Computed values

Formula & Space group & System & Theory & Remark & Result \\
\hline
ruthenium substituting for copper at the coincidence interface between Al-terminated θ-CuAl$_2$(001) and Ta-terminated WC-type TaN(0001) & - & most stable site, one solute atom per 1.08 nm², matched at 3:15 surface cells, rotated by 15°, TaN strained by 0.1% and -3.7% & DFT (r2SCAN) & an idealized interface, with no sites tried inside the TaN & shortest Ru-Al distance from the solute 2.46 Å; shortest Ru-Cu distance from the solute 2.65 Å; Bader charge of the Ru solute -3.23 e; Voronoi volume of the Ru solute 13.4 Å³ \\
tantalum diboride & No. 191 & added Cu atom, having taken the site of one B, which it pushed off & DFT (r2SCAN) & - & magnetic moment of Cu 0 μB; relaxation volume 18.7 Å³; shortest Cu-B distance 1.94 Å \\
monoclinic zirconium oxide & - & Ta$_\text{Zr}$-La$_\text{Zr}$, charge +1, spin 1/2, about C1 symmetry, nucleus: Zr with 7 O at 2.01 to 2.38 Å, 2.22 Å from the atom with the most spin & PBEsol on HSE06 geometries & hardly checked against measurements for such a metal; a lower, rearranged state exists; the isotropic part lacks core polarization & axial ⁹¹Zr hyperfine coupling b (A∥ = a + 2b) -2.31 MHz \\
gallium(III) antimonide & No. 216 & in uniaxial strain normal to (110), lateral lattice held & DFT (r2SCAN) & - & true tensile stress (at 18% tensile strain) 10.3 GPa; true tensile stress (at 21% tensile strain) 10.8 GPa; true tensile stress (at 24% tensile strain) 11.0 GPa; true tensile stress (at 27% tensile strain) 10.9 GPa; true tensile stress (at 30% tensile strain) 10.7 GPa \\
GaN(0001) with 75% of the surface Ga atoms terminated by NH$_2$ and 25% by NH$_3$, after replacement of 2.9 NH$_2$/nm² with Cl & - & 1.05 nm² cell & r2SCAN+rVV10 & the polar slab has an unscreened field & highest occupied level of the slab's upper half (relative to vacuum) -5.93 eV; lowest unoccupied level of the slab's upper half (relative to vacuum) -2.46 eV \\
bare Co(0001) & - & surface Co atom (bonded to H and 9 Co, and to Al of the adsorbate; level with the adsorbate-free surface's top heavy atom) beside the adsorbed product of the step AlHMe2 → AlMe2* + H*, coverage 1.19 per nm² & r2SCAN on r2SCAN+rVV10 geometries & the product may have lower forms & Bader charge of Co (ground state) -0.26 e; Bader charge of Co (with the core hole, counting its charge) -0.27 e; local spin moment of Co (ground state) 1.60 μB; local spin moment of Co (with the core hole) 0.32 μB \\
MoO$_2$I* dissociation to MoOI* + O* at the (111) surface of molybdenum & - & - & harmonic transition-state theory on rev-vdW-DF2 & this method missed its lab check on barriers & log10 of the backward rate constant in s⁻¹ (300 °C, per site at unit coverages) 7.6 \\
the reaction Rh(EtCp)(chd)* + H* → Rh(chd)* + EtCpH* on Rh(211) & - & EtCpH: 1-ethylcyclopentadiene, chd: 1,3-cyclohexadiene & harmonic transition-state theory on optB88-vdW//rev-vdW-DF2 & the same calculation in rev-vdW-DF2 missed its lab check on barriers; the path may rise further; only an estimate, as no saddle converged & log10 of the backward rate constant in s⁻¹ (300 °C, per site at unit coverages) -22.0 \\
wurtzite aluminium nitride & - & Y$_\text{Al}$-Be$_\text{Al}$, charge 0, spin 1/2, about C1 symmetry, nucleus: Be with 4 N at 1.79 to 1.83 Å, part of the defect, 1.83 Å from the atom with the most spin & hybrid DFT (HSE06) & - & isotropic ⁹Be hyperfine coupling a 4.75 MHz; axial ⁹Be hyperfine coupling b (A∥ = a + 2b) -0.83 MHz; quadrupole coupling eQVzz/h of ⁹Be 0.59 MHz; field-gradient asymmetry η 0.13; net spin on the atom (in its Voronoi cell) -0.005 electrons; net s spin on the atom (in its PAW sphere) -0.003 electrons \\
Sn(NMe2)4 adsorbed on bare GaAs(110) & - & coverage 0.74 per nm², intact & rev-vdW-DF2//r2SCAN+rVV10 & the same calculation in r2SCAN+rVV10 missed its lab check; partly dissociated, with a bond stretched by over 18% & adsorption energy (negative if bound) -1.81 eV \\
monoclinic hafnium dioxide & - & V$_\text{O}$-Ca$_\text{Hf}$, charge -2, on the O site with 3 Hf at 2.04 to 2.14 Å, atom: Ca with 6 O at 2.20 to 2.46 Å, part of the defect & DFT (r2SCAN) & the vacancy's electrons may be shared out unevenly & Bader charge of Ca (ground state) 1.52 e \\
surface step SiH$_4$* + Cl* → SiH$_3$* + HCl* on the Si-terminated (112) surface of tetragonal MoSi$_2$ with 4.8 pre-adsorbed Cl per nm² & - & 1.24 nm² cell & r2SCAN+rVV10//rev-vdW-DF2 & not checked against measurements; the surface itself rearranges; the layer rearranges into a higher form than its reference, and a lower one may exist & reaction energy (each species adsorbed separately) 0.63 eV \\
amorphous gallium-zinc oxide (1:2 Ga:Zn) & - & O atom (bonded to 1 Ga and 3 Zn at 1.86 to 2.04 Å), defect-free, quenched sample 4 & LAK on r2SCAN geometries & such values missed their lab check; a learned potential made the glass & quadrupole coupling C_Q of ¹⁷O 2.34 MHz \\
gas-phase oxidative addition Rh(EtCp)(CO) + SiH2Cl2 → Rh(SiH2Cl)(EtCp)Cl(CO) & - & - & ωB97X-D3(BJ) & - & Hirshfeld charge on the Rh in the first reactant 0.21 e; Si-Cl distance (reacting bond in the second reactant) 2.04 Å; Si-Cl Mayer bond order (reacting bond in the second reactant) 1.18; Hirshfeld charge on the Si in the second reactant 0.35 e \\
c-indium sesquioxide & - & Y$_\text{In}$ center, on the In site with 6 O neighbours at a mean 2.19 Å, net spin 1 μB at charge +1 and 0 μB at charge 0 & DD-r2SCAN & from an extrapolated curve; such barriers missed their lab check, and real ones can be far lower & Marcus capture barrier (electron capture at charge +1) 0.61 eV \\
amorphous multicomponent oxide with In, Ga and Zn cations in a mole ratio of 4:1:1 & - & In atom (bonded to 6 O at 2.07 to 2.36 Å), defect-free, quenched sample 6 & r2SCAN with semicore states & such values missed their lab check, which had only other elements; a learned potential made the glass; the sign means little, as η is near 1 & quadrupole coupling C_Q of ¹¹⁵In -150 MHz \\
beta-gallia & - & Hg$_\text{Ga}$ center, charge +1, spin 1, on the Ga site with 6 O at a mean 2.00 Å, about Cs symmetry, nucleus: Ga with 4 O at 1.82 to 1.86 Å, 3.39 Å from the atom with the most spin, mean of 2 alike & r2SCAN on HSE06 geometries & - & quadrupole coupling eQVzz/h of ⁶⁹Ga 14.7 MHz; net spin on the atom (in its Voronoi cell) 0.000 electrons \\
a 6-layer stack of BN in Ab Bc Ab Ca Bc Ca stacking & - & sites lettered from the bottom, anions in capitals & r2SCAN+rVV10 & not checked against measurements & share of the conduction band minimum on layer 5 from the bottom 4 %; share of the conduction band minimum on layer 6 from the bottom 0.00 % \\
hydrolytic Si–N scission by the acid H$_3$O⁺(aq) in a SiF$_3$-NHSiH$_3$ cluster representing silicon nitride & - & 6 further explicit waters, etchant at 1 mol/L, associative path & B3LYP-D4/C-PCM & this method missed its lab check; ωB97M-V's Si-N barriers are far below those from measured etch rates & Gibbs energy rise at 25 °C (between the two points that set ωB97M-V's barrier) 34.5 kJ/mol \\
InAl$_3$P$_4$ & No. 215 & Ca$_\text{In}$ center, an ordered alloy & r2SCAN with HSE06 band edges & a further charge may be stable; this method missed its lab check & highest stable charge 0.00 e; lowest stable charge -1 e \\
polar orthorhombic (Pca21) Hf$_{0.5}$Zr$_{0.5}$O$_2$ with Ti on 12.5% of the cation sites & - & (001) film at -2% biaxial strain, one quasi-random Hf14Zr14Ti4O64 cell, single domain, axis 1 the long one and 3 along the polarization as counted from fluorite & DFT (r2SCAN) & not checked against measurements & piezoelectric constant d33,f of a clamped film (along its normal) -2.47 pm/V \\
a regular Si-Si bond with added S near the interface of SiO2 on Si(001) & - & 0.2 Å into the amorphous SiO2 from interface 2 & DFT (r2SCAN) & one site in one model; includes a wider rearrangement of the stack; not checked against measurements & passivation reaction energy (negative if exothermic) exchanging atoms with orthorhombic S8 (Fermi level at mid-gap of Si) 0.38 eV; passivation reaction energy (negative if exothermic) from H2S, releasing H2 (Fermi level at mid-gap of Si) 0.67 eV \\
aqueous-phase reaction of F⁻ with Si(SiH$_3$)(OH)$_2$-SiH$_3$ (Si cluster model) that breaks the Si-Si bond & - & 6 further explicit waters, etchant at 1 mol/L, associative path & PBE0-D3(BJ)/SMD//B3LYP-D4 & this method missed its lab check & Gibbs energy of the product complex relative to the separated reactants (25 °C) -80.6 kJ/mol \\
(101) surface of α-cristobalite SiO$_2$ with 4.9 Q³ silanols/nm² & - & band of the Si-O stretch of OH bonded to Si (mixed with the bend of OH bonded to Si; motion of the slab's own bonds; 5 modes per cell) at the reacting site before the step O-H* + Ru(EtCp)(dmpd) → O-Ru(EtCp)* + Hdmpd (dmpd = 2,4-dimethylpentadienyl), 1.6 nm² cell & r2SCAN+rVV10 & not checked against measurements & infrared intensity (per cell, field normal to the surface) 370 km/mol \\